Simulation summary

Task: estimate the HSE06 hybrid DFT result for ZrPt₇Si₂ (100) (space group I4/mmm) (4.0 Å thick film) (remark: doubtful: it includes the strain energy of another functional's geometry).
Answer: surface energy γ 2.06 J/m²

Q: What does optB88-vdW give for the (110) surface of ZrTaIr2 (space group P4/mmm) (6.3 Å film) (remark: doubtful: it includes the strain energy of another functional's geometry)?
A: The surface energy γ is 2.52 J/m².

Task: estimate the DFT (PBEsol) result for V₃C (010) (space group Pnma) (13.1 Å thick film).
Answer: surface energy γ 3.46 J/m²

Q: What does HSE06 hybrid DFT give for orthorhombic SrNbO₃ (001) (11.3 Å thick film) (remark: doubtful: it includes the strain energy of another functional's geometry)?
A: The surface energy γ is 1.31 J/m².

Task: estimate the HSE06 hybrid DFT result for MgHf₄Zr₅ (110) (space group P4/mmm) (8.9 Å thick film) (remark: doubtful: it includes the strain energy of another functional's geometry).
Answer: surface energy γ 1.49 J/m²

Task: estimate the HSE06 hybrid DFT result for Mg₂Ru₂Sn (100) (space group P4/mbm) (13.2 Å thick film) (remark: doubtful: it includes the strain energy of another functional's geometry).
Answer: surface energy γ 1.52 J/m²

Q: What does N12 give for the (110) surface of RhPtNiGa (space group F-43m) (8.4 Å film) (remark: doubtful: it includes the strain energy of another functional's geometry)?
A: The surface energy γ is 1.78 J/m².

Task: estimate the HISS result for Co₂AgSn₄ (101̄1) (space group R3̄m) (10.7 Å thick film) (remark: doubtful: it includes the strain energy of another functional's geometry).
Answer: surface energy γ 1.07 J/m²

Q: What does HSE06 hybrid DFT give for TaSn₂ (0001) (space group P6₄22) (14.8 Å thick film) (remark: doubtful: it includes the strain energy of another functional's geometry)?
A: The surface energy γ is 1.40 J/m².

Task: estimate the HSE06 hybrid DFT result for KTiPSe₅ (110) (space group C2/m) (13.5 Å thick film).
Answer: surface energy γ 0.28 J/m²

Q: What does DFT (PBEsol) give for La₃N₂S (112̄0) (space group P3̄m1) (3.8 Å thick film)?
A: The surface energy γ is 0.84 J/m².

Q: What does HSE06 hybrid DFT give for Pd₆Au₅Al (001) (space group Immm) (6.2 Å thick film) (remark: doubtful: it includes the strain energy of another functional's geometry)?
A: The surface energy γ is 1.10 J/m².